Calculated properties

1. gaseous CaI, name: calcium monoiodide: G0W0@ωB97X-D3(BJ)//ωB97X-D3(BJ) (remark: not checked against measurements) binding energy of occupied level 1, counted from the highest, with levels of like energy grouped 6.2 eV, binding energy of occupied level 2, counted from the highest, with levels of like energy grouped 9.2 eV, binding energy of occupied level 3, counted from the highest, with levels of like energy grouped 10.0 eV, binding energy of occupied level 4, counted from the highest, with levels of like energy grouped 19.7 eV